r2SCAN+rVV10 predicts that Cd substituting for Zn (Cd_Zn) in PtZnSr3O6 [#167] (site fraction 1/4) has a substitution energy of 0.53 eV.